{"formula": "ordered Sr0.5Ca0.5Se0.5S0.5", "sg": "P4mm", "xc": "HSE06", "theoretical minimum direct energy gap [eV]": 3.05}
{"formula": "Mn4B6O13", "sg": "I-43m", "xc": "r²SCAN+U", "mass per unit volume [g cm⁻³]": 3.71, "energy above the lowest-energy combination of other phases [meV per atom]": -2}
{"formula": "AlCu4K4F15", "sg": "Pm", "xc": "r2SCAN", "formation energy per atom [eV atom⁻¹]": -2.6}
{"formula": "FeY2N3", "sg": "Immm", "xc": "r2SCAN", "theoretical minimum direct energy gap [eV]": 1.01}
{"formula": "NiTiP", "sg": "Pnma", "xc": "PBE", "mass per unit volume [g cm⁻³]": 6.07, "energy above the lowest-energy combination of other phases [meV per atom]": -109, "energy of cohesion [eV atom⁻¹]": 5.59, "density of states at the Fermi level [per eV per atom]": 0.71}
{"formula": "Hf4Nb2BeP", "sg": "C2", "xc": "r2SCAN", "magnetic moment [Bohr magnetons per atom]": 0.0}
{"formula": "Pb4SeBr6", "sg": "Imm2", "xc": "r2SCAN", "volume per atom [Å3/atom]": 32}
{"formula": "FeMnO3", "sg": "P1", "xc": "r2SCAN", "formation energy per atom [eV atom⁻¹]": -1.9}
{"formula": "Nb4UN5", "sg": "P6_3/mmc", "xc": "r2SCAN", "mass per unit volume [g cm⁻³]": 9.92, "energy above the lowest-energy combination of other phases [meV per atom]": 70, "energy of cohesion [eV atom⁻¹]": 6.85, "density of states at the Fermi level [per eV per atom]": 0.38}
{"formula": "MoTe3", "sg": "Imm2", "xc": "r²SCAN+D4", "formation energy per atom [eV atom⁻¹]": 0.1}
{"formula": "NiLi3F6", "sg": "P1", "xc": "r²SCAN+U", "theoretical VBM–CBM gap [eV]": 1.3}
{"formula": "BiSnBr2", "sg": "P21/m", "xc": "HSE06", "theoretical VBM–CBM gap [eV]": 0.7}
{"formula": "ordered CsAuBr0.5Cl2.5", "sg": "Cmmm", "xc": "r²SCAN+rVV10", "volume per atom [Å3/atom]": 30}
{"formula": "cubic SnCsBr3", "sg": "Pm-3m", "xc": "r2SCAN", "formation energy per atom [eV atom⁻¹]": -1.4}
{"formula": "CsFr2Te2", "sg": "R-3m", "xc": "r²SCAN+rVV10", "volume per atom [Å3/atom]": 52}
{"formula": "Pt2IrHf", "sg": "Cmcm", "xc": "r2SCAN", "mass per unit volume [g cm⁻³]": 20.00, "energy of cohesion [eV atom⁻¹]": 7.23, "density of states at the Fermi level [per eV per atom]": 0.50}